Compound  System  Method  Remark  Result
V_O + 2 H near the amorphous SiO₂/amorphous InGaZnO₄ interface, model 2  1.2 Å into the amorphous InGaZnO4 from interface 1  hybrid DFT (HSE06)  one site in one model; one charge is only metastable; the passivant doesn't stay bonded at the defect; the defect moves or rebonds away from this site; includes a wider rearrangement of the stack; an unsure charge correction; this method missed its lab check  transition level above valence band of amorphous InGaZnO4 (+4/+3) 5.18 eV
an O vacancy with added Se near the interface of amorphous Al2O3 on amorphous InGaZnO4  0.6 Å into the amorphous Al2O3 from interface 1  HISS  one site in one model; includes a wider rearrangement of the stack; the same calculation in HSE06 missed its lab check  transition level above valence band of amorphous InGaZnO4 (+2/0) 2.82 eV